Calculated properties

Cs8AsPI2 (space group C2/m) was studied in PET-OMat-S (machine-learned potential), where its Hill-averaged shear modulus GH equals 2.25 GPa, its VRH Young's modulus equals 6.02 GPa, its maximum phonon frequency at Γ (simulation cell) equals 160.9 cm⁻¹, its mixing enthalpy with respect to R-3m Cs4AsI and R-3m Cs4PI equals 0.258 meV/atom, its VRH Poisson's ratio equals 0.335 and its longitudinal acoustic velocity (polycrystalline average) equals 1.669 km s⁻¹. Within Stillinger-Weber (force field), tetragonal Cd8SeTe7 (space group P-42m, no. 111) is found to have a Hill-averaged shear modulus GH of 20.93 GPa, a VRH Young's modulus of 54.16 GPa, an elastic modulus C11 of 65.77 GPa, an elastic modulus C12 of 32.87 GPa, an elastic modulus C13 of 32.90 GPa and an elastic modulus C33 of 65.72 GPa. trigonal La3GeS2 (space group P-3m1, no. 164) was studied in PET-OMAD-S (machine-learned potential), where its Hill-averaged shear modulus GH equals 21.15 GPa, its VRH Young's modulus equals 57.69 GPa, its elastic modulus C11 equals 103.0 GPa, its elastic modulus C12 equals 49.49 GPa, its elastic modulus C13 equals 65.38 GPa and its elastic modulus C33 equals 74.01 GPa. Within SG4, rhombohedral KNa2Au3Sb2 (space group R-3m, no. 166) is found to have a Hill-averaged shear modulus GH of 16.53 GPa, a VRH Young's modulus of 41.93 GPa, an elastic modulus C11 of 53.22 GPa, an elastic modulus C12 of 23.93 GPa, an elastic modulus C13 of 17.86 GPa and an elastic modulus C33 of 47.16 GPa. monoclinic MgZnGe2O6 (space group C2/c, no. 15) was studied in PBEsol, where its Hill-averaged shear modulus GH equals 53.92 GPa, its VRH Young's modulus equals 137.8 GPa, its maximum phonon frequency at Γ (simulation cell) equals 814.6 cm⁻¹, its mixing enthalpy with respect to C2/c MgGeO3 and C2/c ZnGeO3 equals -2.173 meV/atom, its VRH Poisson's ratio equals 0.277 and its longitudinal acoustic velocity (polycrystalline average) equals 5.943 km s⁻¹. HgZn3Se3Te (space group P3m1) was studied in PBEsol, where its Hill-averaged shear modulus GH equals 22.04 GPa, its VRH Young's modulus equals 58.42 GPa, its elastic modulus C11 equals 84.51 GPa, its elastic modulus C12 equals 42.41 GPa, its elastic modulus C13 equals 35.31 GPa and its elastic modulus C33 equals 108.0 GPa. tetragonal TaPd2Zn (space group P4/mmm, no. 123) was studied in MACE-MPA-0 (machine-learned potential), where its Hill-averaged shear modulus GH equals 65.83 GPa, its VRH Young's modulus equals 174.4 GPa, its elastic modulus C11 equals 243.0 GPa, its elastic modulus C12 equals 120.8 GPa, its elastic modulus C13 equals 132.2 GPa and its elastic modulus C33 equals 231.8 GPa. AgCdCl3 (space group C2/m) was studied in r2SCAN, where its Hill-averaged shear modulus GH equals 8.04 GPa, its VRH Young's modulus equals 22.03 GPa, its VRH Poisson's ratio equals 0.370, its longitudinal acoustic velocity (polycrystalline average) equals 2.986 km s⁻¹, its polycrystalline transverse sound velocity equals 1.355 km s⁻¹ and its θD^el equals 156.0 K.